0.50 ML O/W(110) in the (2×1) phase (3-fold hollow sites), reaction [C4H9S]* + HfCl4 → Cl* + [C4H9S]HfCl3* at a full inhibitor layer of butanethiol (bound by BuSH → C4H9S* + ½ H2; 5.3 per nm²), less one molecule per cell,, 1.70 nm² cell, gas at 10 Pa | transition-state theory on r2SCAN+rVV10 (remark: not checked against measurements; from a constrained structure, not a true saddle; the reference layer relaxed to a lower form; the top may be a constrained point on the way into the layer; with estimated vibrations) | Arrhenius activation energy referenced to the adsorbed state at 250 °C: 1.10 eV | log10(A / s⁻¹) for the reaction from the adsorbed state at 250 °C: 12.7 | log10(k/s⁻¹) from the adsorbed state at 250 °C: 2.1 | log10 of the reverse rate constant in s⁻¹ at 250 °C: -1.7 | log₁₀ of the forward reaction rate per surface site (s⁻¹) at 250 °C, back reaction ignored: -6.4
bare Mo(110), reaction [C8H17O3P]H* + MoCl5 → [C8H17O3P]MoCl4* + HCl at a full inhibitor layer of octylphosphonic acid (bound by OctPO3H2 → PC8H18O3* + ½ H2; 5.9 per nm²), less one molecule per cell,, 1.54 nm² cell, gas at 10 Pa | transition-state theory on rev-vdW-DF2//r2SCAN+rVV10 (remark: not checked against measurements; a higher saddle may lie on the way; each molecule is taken to wait as the bound ion; from a constrained structure, not a true saddle; the adsorbed precursor is ionized, so this holds only at about one per cell; the reference layer relaxed to a lower form; with estimated vibrations) | Arrhenius activation energy referenced to the adsorbed state at 400 °C: 1.63 eV | log10(k/s⁻¹) from the adsorbed state at 400 °C: -0.2
Ru (0001), bare, reaction Ru(tmm)(CO)3 → Ru(tmm)(CO)2* + CO* (Ru(tmm)(CO)3 = tricarbonyl(trimethylenemethane)ruthenium) at a full inhibitor layer of CF3C2H4SH (bound by CF3C2H4SH → C3H4SF3* + ½ H2; 5.7 per nm²), 1.57 nm² cell, gas at 10 Pa | transition-state theory on optB88-vdW//r2SCAN+rVV10 (remark: not checked against measurements; from a constrained structure, not a true saddle; the inhibitors move aside, over an unknown barrier; with estimated vibrations) | Arrhenius activation energy referenced to the adsorbed state at 250 °C: 6.10 eV | log10(k/s⁻¹) from the adsorbed state at 250 °C: -46.3 | log10 of the reactive sticking coefficient at 250 °C: -61.2
Rh (111), bare, reaction RuO4 → RuO3* + O*, 0.99 nm² cell, gas at 10 Pa | transition-state theory on rev-vdW-DF2//r2SCAN+rVV10 (remark: this method missed its lab check on sticking probabilities; a bond of the adsorbed molecule is much longer than in the gas; a higher saddle may lie on the way; a lower path may exist; its electronic state is in doubt; r2SCAN+rVV10's magnetism here may be an artefact) | Arrhenius activation energy referenced to the adsorbed state at 250 °C: 0.03 eV | log10(k/s⁻¹) from the adsorbed state at 250 °C: 12.4
bare TiN(100) slab, reaction MoO2Cl2 → MoO2Cl* + Cl* at a full inhibitor layer of 1,2-ethanedithiol (bound by ethanedithiol → C2H5S2* + ½ H2; 3.4 per nm²), less one molecule per cell,, 1.78 nm² cell, gas at 10 Pa | transition-state theory on r2SCAN+rVV10 (remark: not checked against measurements; an unconfirmed saddle; the reference layer relaxed to a lower form; with estimated vibrations) | Arrhenius activation energy referenced to the adsorbed state at 400 °C: 1.04 eV | log10(A / s⁻¹) for the reaction from the adsorbed state at 400 °C: 13.2 | log10(k/s⁻¹) from the adsorbed state at 400 °C: 5.4 | log₁₀ of the forward reaction rate per surface site (s⁻¹) at 400 °C, back reaction ignored: 4.1
bare a-Al$_2$O$_3$, reaction RuCp2 → Ru(C5H5)* + C5H5* (RuCp2 = bis(cyclopentadienyl)ruthenium), 1.11 nm² cell, gas at 10 Pa | transition-state theory on rev-vdW-DF2//r2SCAN+rVV10 (remark: this method missed its lab check on sticking probabilities; a lower path may exist; includes a rearrangement of the surface; one patch of a glass that a learned potential made) | Arrhenius activation energy referenced to the adsorbed state at 250 °C: 2.59 eV | log10(k/s⁻¹) from the adsorbed state at 250 °C: -11.0 | log₁₀ of the forward reaction rate per surface site (s⁻¹) at 250 °C, back reaction ignored: -14.0
amorphous HfO$_2$ film surface with an areal OH density of 6.7/nm², reaction O-H* + Hf(NMe2)4 → O-Hf(NMe2)3* + HNMe2 (Hf(NMe2)4 = tetrakis(dimethylamido)hafnium) at a full inhibitor layer of bis(dimethylamino)dimethylsilane (bound by SiMe2(NMe2)2 + H* → SiC4H12N* + C2H7N; 1.7 per nm²), 1.19 nm² cell, gas at 10 Pa | transition-state theory on ωB97M-V//r2SCAN+rVV10 (remark: not checked against measurements; from a constrained structure, not a true saddle; includes a rearrangement of the surface; one patch of a glass that a learned potential made; the top may be a constrained point on the way into the layer; with estimated vibrations) | Arrhenius activation energy referenced to the adsorbed state at 250 °C: 0.83 eV | log10(k/s⁻¹) from the adsorbed state at 250 °C: 0.3 | log10 of the reverse rate constant in s⁻¹ at 250 °C: 1.8 | log10 of the reactive sticking coefficient at 250 °C: -9.8
methylated amorphous SiO2 (a model of SiOCH), with 2.8 Si-CH3 and 1.4 OH per nm², carrying the product of O-H* + MoCp2H2 → O-MoH2(C5H5)* + CpH, reaction MoH2(C5H5)* + H2 → MoH3* + CpH, 1.45 nm² cell, gas at 10 Pa | transition-state theory on r2SCAN+rVV10 (remark: not checked against measurements; a higher saddle may lie on the way; an unconfirmed saddle; one patch of a glass that a learned potential made; the slab may have a lower form) | Arrhenius activation energy referenced to the adsorbed state at 250 °C: 0.79 eV | log10(A / s⁻¹) for the reaction from the adsorbed state at 250 °C: 12.6 | log10(k/s⁻¹) from the adsorbed state at 250 °C: 4.9 | log10 of the reactive sticking coefficient at 250 °C: -25.1
a-Si$_3$N$_4$ slab terminated by NH$_2$ (4.3 nm⁻²) and NH (4.3 nm⁻²), reaction N-H* + HfCl4 → N-HfCl3* + HCl at a full inhibitor layer of pinacolborane (bound by HBpin + H* → BC6H12O2* + H2; 1.7 per nm²), less one molecule per cell,, 1.16 nm² cell, gas at 10 Pa | transition-state theory on rev-vdW-DF2//r2SCAN+rVV10 (remark: not checked against measurements; its edge-sharing tetrahedra may be unusually reactive; one patch of a glass that a learned potential made; the slab has a lower form; with estimated vibrations) | Arrhenius activation energy referenced to the adsorbed state at 250 °C: 0.81 eV | log10(k/s⁻¹) from the adsorbed state at 250 °C: 5.3 | log10 of the reverse rate constant in s⁻¹ at 250 °C: 11.0 | E$_A$ (Arrhenius) for volatile product desorption at 250 °C: 0.49 eV | log10(k$_{des}$/s⁻¹) of the gaseous product at 250 °C: 11.1 | log10 of the reactive sticking coefficient at 250 °C: 0.0
Cu (111), bare, reaction [C2H4S2]H* + Ru(EtCp)2 → [C2H4S2]Ru(EtCp)* + EtCpH (Ru(EtCp)2 = bis(ethylcyclopentadienyl)ruthenium) at a full inhibitor layer of 1,2-ethanedithiol (bound by ethanedithiol → C2H5S2* + ½ H2; 6.1 per nm²), 1.48 nm² cell, gas at 10 Pa | transition-state theory on rev-vdW-DF2//r2SCAN+rVV10 (remark: not checked against measurements; with estimated vibrations) | Arrhenius activation energy referenced to the adsorbed state at 250 °C: 1.46 eV | log10(k/s⁻¹) from the adsorbed state at 250 °C: -0.2 | log10 of the reverse rate constant in s⁻¹ at 250 °C: 1.9 | E$_A$ (Arrhenius) for volatile product desorption at 250 °C: 1.45 eV | log10(k$_{des}$/s⁻¹) of the gaseous product at 250 °C: 3.7 | log10 of the reactive sticking coefficient at 250 °C: -13.3
Pt (111), bare, reaction Ru(tmm)(CO)3 → C7H5O3Ru* + H* (by C-H scission; Ru(tmm)(CO)3 = tricarbonyl(trimethylenemethane)ruthenium) at a full inhibitor layer of 3-hexyne (bound by hexyne → C6H9* + ½ H2; 3.0 per nm²), less one molecule per cell,, 1.67 nm² cell, gas at 10 Pa | transition-state theory on r2SCAN+rVV10 (remark: not checked against measurements; with estimated vibrations) | Arrhenius activation energy referenced to the adsorbed state at 250 °C: 0.46 eV | log10(A / s⁻¹) for the reaction from the adsorbed state at 250 °C: 13.1 | log10(k/s⁻¹) from the adsorbed state at 250 °C: 8.6 | log10 of the reverse rate constant in s⁻¹ at 250 °C: 8.7 | log10 of the reactive sticking coefficient at 250 °C: -3.7
amorphous Si2N2O with 1.7 NH2, 3.4 OH and 3.4 NH per nm², reaction N-H* + Hf(NMe2)4 → N-Hf(NMe2)3* + HNMe2 (Hf(NMe2)4 = tetrakis(dimethylamido)hafnium) at a full inhibitor layer of (dimethylamino)trimethylsilane (bound by SiMe3(NMe2) + H* → SiC3H9* + C2H7N; 2.5 per nm²), 1.18 nm² cell, gas at 10 Pa | transition-state theory on HSE06-D3(BJ)//r2SCAN+rVV10 (remark: not checked against measurements; its edge-sharing tetrahedra may be unusually reactive; one patch of a glass that a learned potential made; the slab has a lower form; with estimated vibrations) | Arrhenius activation energy referenced to the adsorbed state at 250 °C: 2.23 eV | log10(k/s⁻¹) from the adsorbed state at 250 °C: -15.5 | log10 of the reverse rate constant in s⁻¹ at 250 °C: 9.0 | log10 of the reactive sticking coefficient at 250 °C: -28.8
disordered RuO$_2$ layer on Ru(0001), with 3.8 OH per nm² (a model of ruthenium's native oxide), reaction O-H* + Zr(NMe2)4 → O-Zr(NMe2)3* + HNMe2 (Zr(NMe2)4 = tetrakis(dimethylamido)zirconium), 1.57 nm² cell, gas at 10 Pa | transition-state theory on optB88-vdW//r2SCAN+rVV10 (remark: r2SCAN+rVV10 missed its lab check on sticking probabilities; includes a change of the surface's moments; includes a rearrangement of the surface; its electronic state is in doubt; one patch of a glass that a learned potential made) | Arrhenius activation energy referenced to the adsorbed state at 250 °C: 0.08 eV | log10(k/s⁻¹) from the adsorbed state at 250 °C: 12.1
clean c-TaN(100), distorted, reaction HfCp(NMe2)3 → C11H22HfN3* + H* (by C-H scission, on the surface's metal atoms; HfCp(NMe2)3 = (cyclopentadienyl)tris(dimethylamido)hafnium), 1.54 nm² cell, gas at 10 Pa | transition-state theory on rev-vdW-DF2//r2SCAN+rVV10 (remark: this method missed its lab check on sticking probabilities; a structure isn't fully relaxed; includes a rearrangement of the surface; its electronic state is in doubt; the ideal slab's distortion is peculiar to this cell; with estimated vibrations) | Arrhenius activation energy referenced to the adsorbed state at 250 °C: 0.97 eV | log10(k/s⁻¹) from the adsorbed state at 250 °C: 3.9
bare TiC(100) slab, reaction HfCp(NMe2)3 → Hf(C5H5)(NMe2)2* + NMe2* (HfCp(NMe2)3 = (cyclopentadienyl)tris(dimethylamido)hafnium), 1.21 nm² cell, gas at 10 Pa | transition-state theory on r2SCAN+rVV10 (remark: this method missed its lab check on sticking probabilities; a higher saddle may lie on the way; crowded by its periodic images; the saddle covers only part of the step; the saddle may be that of another motion) | Arrhenius activation energy referenced to the adsorbed state at 250 °C: 0.43 eV | log10(A / s⁻¹) for the reaction from the adsorbed state at 250 °C: 12.8 | log10(k/s⁻¹) from the adsorbed state at 250 °C: 8.6 | log10 of the reverse rate constant in s⁻¹ at 250 °C: 5.8 | log₁₀ of the forward reaction rate per surface site (s⁻¹) at 250 °C, back reaction ignored: 3.8
amorphous InGaZnO$_4$ film surface with an areal OH density of 6.9/nm², reaction O-H* + Hf(MeCp)2Me(OMe) → O-Hf(MeCp)2Me* + MeOH (Hf(MeCp)2Me(OMe) = methoxo(methyl)bis(methylcyclopentadienyl)hafnium), 1.16 nm² cell, gas at 10 Pa | transition-state theory on HSE06-D3(BJ)//r2SCAN+rVV10 (remark: r2SCAN+rVV10 missed its lab check on sticking probabilities; one patch of a glass that a learned potential made; the slab has a lower form; with estimated vibrations) | Arrhenius activation energy referenced to the adsorbed state at 250 °C: 0.42 eV | log10(k/s⁻¹) from the adsorbed state at 250 °C: 9.7 | log10 of the reverse rate constant in s⁻¹ at 250 °C: 5.1 | log10 of the reactive sticking coefficient at 250 °C: 0.0